{"formula": "Li7Pb2", "sg": "Cmmm", "xc": "r2SCAN", "cell length a [angstrom]": 10.03, "b-axis lattice constant [angstrom]": 13.95, "c [angstrom]": 4.759}
{"formula": "Zn3Ag5", "sg": "Amm2", "xc": "LAK", "calculated band gap E_g [eV]": 0.0}
{"formula": "Ga2AlBN2As2", "sg": "Pm", "xc": "PBE", "mean density of states in a window of roughly ±0.4 eV centred on E_F [states/eV per atom]": 0.097}
{"formula": "CuPt-ordered GaAlAs2", "sg": "R3m", "case": "(11-20) facet, 8.1 Å thick", "xc": "HSE06", "electron affinity χ [eV]": 3.8}